compound, space group, case, method, Rb vacancy migration barrier from a machine-learned potential [eV], "activation energy for rubidium migration in all three dimensions by the vacancy mechanism, from a machine-learned interatomic potential [eV]"
tetragonal Rb3FeO2, No. 136, "ion: Rb, by: vacancy", the learned potential PET-OMat (on structures that it relaxed and DFT didn't), 0.12, 0.12